Computed values

At the scalar-relativistic r²SCAN level, an isolated pair of neutral Ti and Sr atoms (lowest electronic state found, classical scattering by the repulsive part of the potential, Sr striking Ti at rest, by laboratory energy) (remark: not checked against measurements) shows a −(1/N)(dE/dx)_n at E = 283 eV of 534 eV Å², a −(1/N)(dE/dx)_n at E = 849 eV of 970 eV Å², a −(1/N)(dE/dx)_n at E = 2830 eV of 1670 eV Å² and a −(1/N)(dE/dx)_n at E = 8491 eV of 2430 eV Å². At the scalar-relativistic r²SCAN level, an isolated system of one neutral rhodium atom and one neutral iodine atom (lowest-lying state found, classical elastic scattering, repulsive part of the interaction, Rh initially at rest, vs. I lab kinetic energy) (remark: not checked against measurements) shows a −(1/N)(dE/dx)_n at E = 223 eV of 591 eV Å², a −(1/N)(dE/dx)_n at E = 670 eV of 1170 eV Å², a −(1/N)(dE/dx)_n at E = 2233 eV of 2180 eV Å² and a −(1/N)(dE/dx)_n at E = 6700 eV of 3570 eV Å².